compound; symmetry; method; mixing energy relative to Ga6PAs5 and Ga6PSb5 in the C2 structure [meV per atom]
Ga6PSb3As2; C2; HSE06; 31.82